Computed values

PBEsol predicts that a neutral vacancy on the Ge sublattice (VGe) (site 3 of 5) in SiGe5N8 (space group Pm) (cell size N_atoms = 28) has a mean outward relaxation of the nearest neighbours around the defect of 0.021 Å and a largest displacement of a host atom of 0.217 Å.